With ωB97M-V without VV10//ωB97X-D3(BJ), we obtain for gaseous B(NMe3) (name: (trimethylamine)boron) (remark: not checked against measurements) an average static electronic dipole polarizability of 12.3 Å3.

Calculations on gaseous Si(NMe2)3(OiPr) (name: tris(dimethylamino)(isopropoxy)silane) with ωB97M-V without VV10//ωB97X-D3(BJ) (remark: not checked against measurements) yield an average static electronic dipole polarizability of 24.5 Å3.